At the DFT (r2SCAN) level, a (110)-oriented slab of FeCoAl2 (thickness t ≈ 8 Å) shows a net spin moment of 0.52 μB per atom. At the HISS level, FeZn in P4/mmm shows a net spin moment of 1.41 μB per atom.